{"formula": "rhombohedral Ge2P2Sr", "sg": "#166", "case": "carbon incorporated on the phosphorus sublattice (C_P), site fraction 1/14", "xc": "HSE06 hybrid DFT", "remark": "doubtful: it includes the strain energy of another functional's geometry", "substitution energy [eV]": 2.67}
{"formula": "triclinic FeMn10Os", "sg": "#1", "xc": "r²SCAN+rVV10", "remark": "doubtful: it includes the strain energy of another functional's geometry", "formation energy [eV/atom]": 0.39}